Calculated properties

formula, symmetry, system, theory, result
vanadium gallium carbide (V₂GaC), P6₃/mmc, "Ga(2p) photoemission peak, reference: gallium, in space group 64", r2SCAN meta-GGA, Fermi-referenced E_B 1116.16 eV; XPS binding energy shift -0.24 eV; core-level shift in the initial-state approximation -0.30 eV; core-hole screening contribution to the binding energy shift 0.06 eV
strontium calcium ruthenium silicide (SrCaRu₂Si₄), Pm, "Ru(3d) photoemission peak, reference: ruthenium, in space group 194", r2SCAN meta-GGA, Fermi-referenced E_B 279.32 eV; XPS binding energy shift -0.68 eV; core-level shift in the initial-state approximation -0.94 eV; core-hole screening contribution to the binding energy shift 0.26 eV
ordered TiGe₁.₅Si₀.₅, C222₁, Si(2p3/2) photoemission peak, HSE06 hybrid DFT, Fermi-referenced E_B 99.10 eV
zirconium telluride (ZrTe), P6̄m2, Te(3d5/2) photoemission peak, HSE06 hybrid DFT, Fermi-referenced E_B 570.73 eV
ScMgPdGa, F-43m, Pd 3d5/2 core level, HSE06 hybrid DFT, Fermi-referenced E_B 334.19 eV
zirconium vanadium sulfide (Zr₉V₄S), Cmcm, "Zr(3d) photoemission peak, reference: zirconium, in space group 194", r2SCAN meta-GGA, Fermi-referenced E_B 178.57 eV; XPS binding energy shift -0.23 eV; core-level shift in the initial-state approximation -0.24 eV; core-hole screening contribution to the binding energy shift 0.01 eV
Hf5ZrRu4, P4/mmm, "Zr 3d core level, reference: zirconium, in space group 194", r2SCAN meta-GGA, Fermi-referenced E_B 178.21 eV; XPS binding energy shift -0.59 eV; core-level shift in the initial-state approximation -0.67 eV; core-hole screening contribution to the binding energy shift 0.09 eV
Cu3Au-type Pt₃Ti, -, "Ti(2p) photoemission peak, reference: titanium, in space group 194", r2SCAN meta-GGA, Fermi-referenced E_B 455.31 eV; XPS binding energy shift 1.51 eV; core-level shift in the initial-state approximation 1.77 eV; core-hole screening contribution to the binding energy shift -0.25 eV